Computed values

formula  space group  method  formation enthalpy [eV atom⁻¹]
La3V2N6  I4/mmm  DFT (PBE)  -1.3